- gaseous CuCp(PH3)⁺, doublet, cation of: (cyclopentadienyl)(phosphine)copper: ωB97X-D3(BJ) zero-point energy 2.948 eV
- native oxide of tungsten, modeled as amorphous WO3 with 4.1 OH per nm², reaction O-H* + Ru(C6H6)(chd) → O-Ru(chd)(C6H6·H)* (Ru(C6H6)(chd) = (benzene)(1,3-cyclohexadiene)ruthenium), surface cell area 1.46 nm², p = 10 Pa: transition-state theory on r²SCAN+rVV10 (remark: this method missed its lab check on sticking probabilities; a lower path may exist; one patch of a glass that a learned potential made; with estimated vibrations) log10 of the prefactor of the reaction from the adsorbed state in s⁻¹ (250 °C) 12.7, log10 of the rate constant of the reaction from the adsorbed state in s⁻¹ (250 °C) 2.8
- the gas-phase reaction WF6 + cyclo[OSiH2OSiH2] → W(OSiH2OSiH2F)F5, second reactant: a molecular model of a siloxane ring of two Si; surface modeled: silica: transition-state theory with Eckart tunneling on r²SCAN-D4//ωB97X-D3(BJ) (remark: not checked against measurements; overstated, as the saddle lies below the reactants) log10 of the rate constant in cm³ molecule⁻¹ s⁻¹ (100 °C, high-pressure limit) -14.0, log10 of the rate constant in cm³ molecule⁻¹ s⁻¹ (200 °C, high-pressure limit) -14.1, log10 of the rate constant in cm³ molecule⁻¹ s⁻¹ (300 °C, high-pressure limit) -14.1, log10 of the rate constant in cm³ molecule⁻¹ s⁻¹ (400 °C, high-pressure limit) -14.1
- short-circuited Pt(001)/PbTiO3(001)/Pt(001) capacitor with a tetragonal P4mm film, 17 cation planes thick, ending in TiO2, fcc Pt strained to fit the film, abrupt single-domain model, with Zr in place of all the outermost cations at its top interface, polarized away from the top interface, at the interface that the polarization points away from: r²SCAN+rVV10 (remark: not checked against measurements) areal density of contacts from the film's O to the electrode's Pt 13.3 per nm², shortest length of contacts from the film's O to the electrode's Pt 2.08 Å, mean length of contacts from the film's O to the electrode's Pt 2.08 Å, areal density of contacts from the film's Zr to the electrode's Pt 26.6 per nm², shortest length of contacts from the film's Zr to the electrode's Pt 3.29 Å, mean length of contacts from the film's Zr to the electrode's Pt 3.29 Å
- reaction Ir(CH2CHCH2)3(g) + 3/2 H2(g) → Ir(s) + 3 CH3CHCH2(g): ωB97M-V with measured sublimation enthalpies (remark: this method missed its lab check) reaction enthalpy at 298 K -2.09 eV
- intermediate in the aqueous cleavage of the Si-Cl bond of SiH2(SiH3)-Cl (a cluster model of silicon after a halogen's etch) by water, 3 further explicit waters, in pure water, associative path; at this point: adduct: ωB97M-V/SMD//B3LYP-D4 Si-Cl Wiberg bond order (bond to the leaving group) 0.48, intrinsic atomic orbital charge on the central Si 0.70 e, intrinsic atomic orbital charge on the leaving Cl -0.62 e, Si-O Wiberg bond order (new bond) 0.38
- beta-Si3N4, Zn replacing Si (ZnSi), charge -2, atom: N with 2 Si at 1.65 Å and 1 Zn at 1.93 Å, 1.9 Å from the defect: PBEsol ΔSCF on r²SCAN geometries (remark: such values missed their lab check) core-level N 1s binding-energy shift (relative to the same site in the perfect crystal) -2.35 eV, core-level N 1s binding-energy shift (relative to the mean over N's sites in the perfect crystal) -2.26 eV
- the Σ97 (940)[001] symmetric tilt grain boundary in fcc Cu: r2SCAN radius of the largest interstitial hole, to the nearest nucleus 2.02 Å
- ZnInGaO4 (R3m), As on Ga's site, ordered model, charge +2, no free-carrier scattering, 1e20 defects/cm³: PBEsol (partly with r²SCAN force constants) + T-matrix and Boltzmann transport (remark: the same calculation in r2SCAN missed its lab check on dopants that give free carriers; the defect's scattering is probably a little low; the real, disordered material conducts heat much less well) mean phonon-defect scattering rate from the force-constant change alone (0.5 THz) 0.012 ns⁻¹, mean phonon-defect scattering rate from the force-constant change alone (1 THz) 0.15 ns⁻¹, mean phonon-defect scattering rate from the force-constant change alone (1.5 THz) 0.66 ns⁻¹, mean phonon-defect scattering rate from the force-constant change alone (2 THz) 2.2 ns⁻¹, mean phonon-defect scattering rate from the force-constant change alone (3 THz) 22 ns⁻¹, mean phonon-defect scattering rate from the force-constant change alone (4 THz) 39 ns⁻¹
- dissociation step *BHOH → *BH + *OH on the (321) facet of Mo: rev-vdW-DF2 (remark: not checked against measurements) reaction energy (each species adsorbed separately) -0.59 eV
- amorphous InGaZnO_x (In/Ga/Zn molar ratio 1/2/1), Ga atom (bonded to 4 O at 1.79 to 1.90 Å), pristine structure from quench run 3: HSE06 on r²SCAN geometries (remark: such values missed their lab check; a learned potential made the glass; the sign means little, as η is near 1) quadrupole coupling C_Q of ⁷¹Ga -31.2 MHz
- P21/c monoclinic phase of Hf0.5Zr0.5O2 with C dopants occupying 12.5% of cation sites, zero external stress, random alloy modelled by one Hf14Zr14C4O64 SQS: r²SCAN+rVV10 mean Born effective charge of C 2.68 e, mean Born effective charge of Hf 5.03 e, mean Born effective charge of Zr 5.12 e, mean Born effective charge of O -2.39 e